{"compound": "Ba2AlO3Br", "space_group": "P4/nmm, No. 129", "method": "DFT (PBEsol)", "K0 [GPa]": 39}
{"compound": "ScInSe2", "space_group": "R3m", "method": "PET-OMAD-S (machine-learned potential)", "remark": "without LO-TO splitting", "top zone-centre optical mode [cm⁻¹]": 268}
{"compound": "TaAgGa2", "space_group": "P4/mmm, No. 123", "method": "TM", "DOS within ~0.2 eV of EF [states/eV per atom]": 0.283, "⟨vF⟩ [10⁵ m/s]": 6.435}
{"compound": "CsCr5Se8", "space_group": "C2/m, No. 12", "method": "TASK", "net magnetic moment μ [μB/atom]": 1.07}